## titanium disilicide [Cmcm, #63], C hopping between interstitial positions, C at the maximum of the energy profile for [001] diffusion, with 3 Si and 1 Ti as neighbors
r²SCAN results
vibrational energy ħω of C in the fixed host (lower of two modes across the path): 66 meV
vibrational energy ħω of C in the fixed host (higher of two modes across the path): 103 meV